Computed values

Within r²SCAN+rVV10, a neutral Cu vacancy in RbCu2TaTe4 (Ama2) (Cu-rich) is found to have a formation energy of 0.99 eV.
Within HSE06+D3, HfSe15O32 (Cm, No. 8) is found to have a magnetization M of 0.00 μ_B/atom.
SiPN3 (Cc, No. 9) was studied in HSE, where its calculated E_g (direct) equals 5.91 eV.
Within r²SCAN+rVV10, Rb2PbO2 (P-1, No. 2) is found to have a volume per atom of 24.4 Å³ per atom.
Within r²SCAN, beta-HfMo2O8 (C2/c, No. 15) is found to have a rigidity modulus of 48 GPa and a Young's modulus E of 126 GPa.
The point defect Ni_i in Y2HfN3 (Immm, No. 71) was studied in r²SCAN (remark: with the framework broken), where its interstitial nickel binding energy equals -4.64 eV.
LaPtAl4 (Cmcm, No. 63) was studied in r²SCAN, where its volume per atom equals 19.6 Å³ per atom.
LaPd2Ge3 (I4/mmm) was studied in r²SCAN, where its magnetization M equals 0.00 μ_B/atom.
Within optB86b-vdW, Ca2CdN2 (I4/mmm) is found to have a volume per atom of 16.9 Å³ per atom.
Within r²SCAN, the (010) GdCdIn2 surface (Cmcm, No. 63) is found to have a WF of 4.05 eV.
Experiment gives TiO2 (Pbcn) a density of 4.33 g/cm³ (columbite TiO2-II). Experiment gives TiO2 (phase not stated) a cohesive energy of 6.59 eV per atom (atomization enthalpy at 298 K, from measured heats, thermochemical cycle). Within r²SCAN+rVV10, TiO2-II is found to have a mass density of 4.35 g/cm³, an energy relative to the most stable decomposition products of -148 meV atom⁻¹ and an E_coh of 6.92 eV/atom.
When MoSi2 (I4/mmm) is measured, the bulk modulus is 210 GPa. alpha-MoSi2 (I4/mmm) was studied in r²SCAN+rVV10, where its bulk modulus K equals 223 GPa.
Within LDA, GaZr6N3 (P21/m, No. 11) is found to have a mass density of 7.18 g/cm³, an energy relative to the most stable decomposition products of 88 meV atom⁻¹ and a density of states at the Fermi energy of 0.65 per eV per atom.
The point defect V_O^0 in Li2HfMoO6 (R3, No. 146) (oxygen-rich environment) was studied in r²SCAN, where its formation energy equals 4.82 eV.
Within HSE, YZnPO (R-3m) is found to have a calculated E_g (direct) of 2.12 eV and a calculated E_g (with SOC) of 2.04 eV.
Within r²SCAN, ZrW2O8 (C2/c, No. 15) is found to have a separation between the STH level and the top of the valence band of 2.05 eV and a self-trapping energy E_ST of a hole of 0.659 eV.